Computed values

Y,V-codoped polar orthorhombic ZrO2 (Pca2₁) with 6.25% Y and 6.25% V on the cation sites, stress-free, one quasi-random Zr28Y2V2O64 cell, single domain, axis 1 the long one and 3 along the polarization as counted from fluorite by PBEsol (remark: not checked against measurements) -> 31 component of the piezoelectric stress tensor e -1.46 C/m², 32 component of the piezoelectric stress tensor e -1.87 C/m², 15 component of the piezoelectric stress tensor e 0.44 C/m², 24 component of the piezoelectric stress tensor e 0.85 C/m²
Hf0.25Zr0.75O2 (polar orthorhombic Pca2₁) doped with Al on 6.25% of the cation sublattice and charge-balanced by vacancies on 1.56% of O sites, stress-free, one quasi-random Zr23Hf7Al2O63 cell, single domain, axis 1 the long one and 3 along the polarization as counted from fluorite by PBEsol (remark: not checked against measurements) -> 31 component of the piezoelectric stress tensor e -1.52 C/m², 32 component of the piezoelectric stress tensor e -1.85 C/m², 15 component of the piezoelectric stress tensor e -0.29 C/m², 24 component of the piezoelectric stress tensor e 1.05 C/m²
Ca-Ti co-doped wurtzite Al0.67Sc0.33N with 8.33% Ca and 8.33% Ti on the cation sites, stress-free, one quasi-random Al24Sc16Ti4Ca4N48 cell, single domain by LDA (remark: not checked against measurements) -> 31 component of the piezoelectric stress tensor e -0.84 C/m², 15 component of the piezoelectric stress tensor e -0.18 C/m², effective thin-film piezoelectric coefficient e31,f -6.32 C/m²